Formula, Case, Theory, Remark, "Log10 of the rate of crossing the barrier in s⁻¹ (from the gas at 1 Torr, per free site, 250 °C)", "Log10 of the rate of crossing the barrier in s⁻¹ (from the gas at 1 Torr, per free site, 600 °C)", "Log10 of the rate constant of crossing the barrier in s⁻¹ (from the adsorbed state, 25 °C)", "Log10 of the rate constant of crossing the barrier in s⁻¹ (from the adsorbed state, 250 °C)", "Log10 of the rate constant of crossing the barrier in s⁻¹ (from the adsorbed state, 600 °C)"
amorphous SiO2 with 1.4 free OH per nm², "etch step (*O)2Si(OH)2 + H2O(g) → (*O)Si(OH)3 + *OH (H2O breaking the Si-O back bond; once the site has reacted with 1 H2O), at the Si that starts bonded to O at 1.61, O at 1.63, O at 1.63 and O at 1.64 Å, whose 1.61 Å bond breaks, 1.45 nm² cell", transition-state theory on HSE06-D3(BJ)//r2SCAN+rVV10, "r2SCAN+rVV10 missed its lab check on barriers; one patch of a glass that a learned potential made; one site of one small amorphous model; the surface is metastable, as it has a lower form", -8.2, -4.2, -15.3, -3.7, 2.5